DFT results

| compound | space group | case | method | result |
|---|---|---|---|---|
| 2H-SiC | P63mc | (10-10) surface, 10.7 Å film, hydrogen-capped | rSCAN | VBM depth below vacuum 5.2 eV |
| intermetallic Ti₃GaAl₂(001) slab | P2/m | slab thickness = 20.8 Å | PBE | electron work function 4.4 eV |
| BN | P-6m2 | neutral B vacancy (VB) (site 2 of 2), calculated in a cell of 36 atoms | r²SCAN | total magnetization of the cell 2.999 μB; largest local spin magnetic moment μ_spin 0.598 μB |
| HfTi₃C₂N₂ | Pmm2 | neutral N vacancy (VN) (site 1 of 2), calculated in a cell of 32 atoms | PBEsol | D(E) averaged from about 0.4 eV below to about 0.4 eV above E_F 0.290 states/eV per atom |